{"formula": "baddeleyite-type hafnium oxide", "case": "defect pair of a Ca substitutional on Hf and a Ca substitutional on Hf", "xc": "HSE06", "binding energy (positive if they attract) (Ca_Hf(-2) + Ca_Hf(-2) → Ca_Hf–Ca_Hf(-4)) [eV]": -0.77}